rev-vdW-DF2 predicts that the band of the O-H stretch of weakly hydrogen-bonded OH bonded to Si (one mode per cell) at the reacting site before the step O-SiH2I* + H2O → O-SiH2(OH)* + HI (earlier: SiH2I2 binds at O-H and loses I as HI) on OH-terminated α-cristobalite SiO2(101) with 4.9 single Si-OH groups per nm² (1.6 nm² surface cell) (remark: not checked against measurements) has an IR intensity per cell from the dynamic dipole normal to the surface of 150 km/mol.